Simulation summary

compound	symmetry	case	method	remark	result
silanol-terminated SiO2 (α-cristobalite, (101) face) with 4.9 single ≡Si–OH sites per nm²	-	Cl atom (bonded to Nb; Cl-Nb 2.36 Å; one of 4 alike) of intact adsorbed NbCl5, surface coverage 0.61 nm⁻²	r2SCAN on r2SCAN+rVV10 geometries	-	Bader charge of Cl (ground state) -0.54 e; Bader charge of Cl (with the core hole, counting its charge) 0.07 e; adsorbate's gain of Bader electrons with the core hole (which overstates the charge transfer) 0.09; range of the initial-state Cl 2p3/2 shifts over the like atoms (highest less lowest) 0.16 eV
zinc-blende SiGe	-	Si vacancy defect (Vac(Si)), an ordered alloy, charge -3, spin 1/2, about C2v symmetry, nucleus: Ge with 4 Si at 2.40 to 2.41 Å, 4.16 Å from the atom with the most spin, mean of 4 alike	hybrid DFT (HSE06)	the isotropic part lacks core polarization	principal ⁷³Ge hyperfine value (smallest in size) -5.28 MHz; principal ⁷³Ge hyperfine value (middle in size) -5.44 MHz; principal ⁷³Ge hyperfine value (largest in size) -8.40 MHz
breakdown of CNH2 already adsorbed on ruthenium (10-11) into NH2* and adsorbed C	-	-	harmonic transition-state theory on r2SCAN+rVV10//rev-vdW-DF2	the same calculation in rev-vdW-DF2 missed its lab check on barriers	log10 of the forward rate constant in s⁻¹ (200 °C) 1.6; log10 of the forward rate constant in s⁻¹ (300 °C) 3.7; log10 of the forward rate constant in s⁻¹ (400 °C) 5.2; log10 of the backward rate constant in s⁻¹ (300 °C, per site at unit coverages) -4.1
non-crystalline In-Ga oxide of metal composition In:Ga = 1:2	-	O atom (neighbours Ga at 1.83 Å (which has 4 O), In at 2.09 Å (4 O), Ga at 2.11 Å (5 O); 2.02 Å from the defect) at an O vacancy (charge +1; the missing O was bonded to 1 In and 2 Ga; nearest metals In at 1.9 Å, Ga at 1.9 Å, Ga at 2.3 Å, Ga at 3.1 Å and Ga at 3.7 Å)	DFT (r2SCAN)	a learned potential made the glass; this form is never the stable one in HSE06	net s spin on the atom (in its PAW sphere) 0.007 electrons; net p spin on the atom (in its PAW sphere) 0.059 electrons
antipolar orthorhombic (Pbca) HfO2 with Ti on 3.12% of the cation sites	-	stress-free, one quasi-random Hf31TiO64 cell	DFT-PBEsol	not checked against measurements	calculated band gap (counting any defect levels) 3.08 eV
the gas-phase dissociation SiCl2(NEtMe) → SiCl(NEtMe) + Cl	-	-	B2GP-PLYP-D3(BJ)//ωB97X-D3(BJ)	not checked against measurements	bond dissociation energy at 0 K 2.68 eV
electron-attachment-induced cleavage of vapor-phase RuO2H into neutral RuO2 and the atomic hydrogen anion	-	-	ωB97M-V//ωB97X-D3(BJ)	not checked against measurements	thermochemical threshold energy at 0 K 1.67 eV
CH3NHCHCH2(a) → CH3NHCCH2(a) + H(a) on the Ni(111) facet	-	-	r2SCAN+rVV10//rev-vdW-DF2	not checked against measurements	reaction energy (each species adsorbed separately) -0.08 eV
5-layer stack of BN in Ab Bc Cb Bc Ab stacking	-	registry given bottom first, anions in caps	rev-vdW-DF2	not checked against measurements	calculated band gap 4.07 eV
bare α-Al2O3(0001)	-	O atom (in C3H5O2; bonded to C; accepting an H bond from O) of reacted EtCOOH (split into C3H5O2 (on Al) and H (on O)), coverage 0.73 per nm²	PBEsol ΔSCF on r2SCAN+rVV10 geometries	other products may be lower	core-level O 1s binding energy (from the vacuum level of the adsorbate-free surface, calibrated to one measured line) 537.09 eV; core-level O 1s binding-energy shift (relative to the substrate's own line) 1.63 eV
monoclinic ZrO2	P21/c	C on O's site next to Ge on Zr's site, charge -2, on the O site with 4 Zr at 2.15 to 2.27 Å, atom: Zr with 6 O at 2.07 to 2.29 Å and 1 C at 2.26 Å, 2.3 Å from the defect	HSE06 ΔSCF on r2SCAN geometries	such values missed their lab check, which had only other elements	core-level Zr 3d binding-energy shift (relative to the perfect crystal) -1.39 eV
bare TiN(100) surface	-	reaction [C2H5O]* + MoF6 → F* + [C2H5O]MoF5 at a full inhibitor layer of ethanol (bound by EtOH → C2H5O* + ½ H2; 6.7 per nm²), 1.78 nm² supercell	r2SCAN+rVV10	not checked against measurements; from a constrained structure, not a true saddle; its electronic state is in doubt; the adsorbed precursor is ionized, so this holds only at about one per cell	activation barrier (from the adsorbed state) 0.94 eV